{"compound": "C occupying Si sites at the coincidence-lattice interface of B20-structured CoSi(001) against N-terminated TiN(111)", "system": "1.15 nm² of interface per solute atom, surface cell ratio 6:15, relative rotation 0°, residual TiN strain 1.5% / -2.4%", "method": "DFT (r2SCAN)", "remark": "not checked against measurements; an idealized interface, with no sites tried inside the TiN; may not be fully relaxed; the host has moments that may be an artifact; the interface was relaxed in a higher electronic state", "E_seg^FS, substitutional solute from bulk CoSi to the CoSi fracture surface (negative = bound) [eV]": -1.44}